With r²SCAN+rVV10, we obtain for hexagonal Ba2Ag2AsP in P-6m2, hexagonal (at 600 K) a size of cubic forces relative to harmonic forces in per cent for classical thermal motion of 29, a four-phonon percentage of the total scattering rate of heat-carrying phonons of 18 and a percentage of κ_lat carried by phonon coherences of 9. With DFT-r2SCAN, we obtain for monoclinic Ba5SrO6 in C2/m, monoclinic a Fröhlich polaron binding energy Ep (hole) of 256 meV and an electron polaron binding energy (Fröhlich model) of 147 meV. With DFT-r2SCAN, we obtain for Y3SbO3 in C2/m (at 300 K) a size of cubic forces relative to harmonic forces in per cent for classical thermal motion of 16, a four-phonon percentage of the total scattering rate of heat-carrying phonons of 14 and a percentage of κ_lat carried by phonon coherences of 13. With DFT-r2SCAN, we obtain for tetragonal Ga2HfF6 in P42/mnm, tetragonal a volume per atom of 19 Å^3/atom.